{"formula": "Ba3Hf3P4Sb2", "sg": "#2", "xc": "PET-MAD-S 1.6 (machine-learned potential)", "lowest ω_opt(Γ) (< 0 if imaginary) [1/cm]": 58.54}
{"formula": "CoNi2Ru", "sg": "I4/mmm", "xc": "RPA@PBEsol", "remark": "doubtful: it includes the strain energy of another functional's geometry", "mixing energy relative to CoNi3 and CoRu3 in the P4/mmm structure [meV atom⁻¹]": 139.5}
{"formula": "GeIn2N4Sn", "sg": "#121", "xc": "r²SCAN", "lowest ω_opt(Γ) (< 0 if imaginary) [1/cm]": 72.58}
{"formula": "CuNi4Zr", "sg": "#216", "xc": "r²SCAN", "calculated density [g/cc]": 8.742, "mean nearest-neighbor separation [Å]": 2.479, "lattice parameter a [Å]": 6.664, "⟨d_NN⟩ (Cu site, 16-fold coordination) [Å]": 2.792}
{"formula": "I6K3Y", "sg": "#148", "xc": "GGA-PBEsol", "direction-averaged hole mass m_h (harmonic mean) [mₑ]": 0.814, "Hill shear modulus [GPa]": 3.62, "VRH-averaged elastic modulus E [GPa]": 9.76, "elastic stiffness c11 [GPa]": 16.61, "elastic stiffness c12 [GPa]": 9.56, "elastic stiffness c13 [GPa]": 8.31}
{"formula": "AlGaSr2", "sg": "#160", "xc": "optB88-vdW", "remark": "doubtful", "Fermi velocity averaged over the Fermi surface [10⁵ m/s]": 3.111}
{"formula": "LaPt3", "sg": "#221", "case": "at the lattice parameters of LaSn3", "xc": "HISS", "density of states within about 0.2 eV of the Fermi energy [states/eV per atom]": 0.309}
{"formula": "GeO8Si2Ti", "sg": "#71", "case": "+1.6% (001) biaxial strain", "xc": "DSH", "calculated band gap E_g [eV]": 4.93}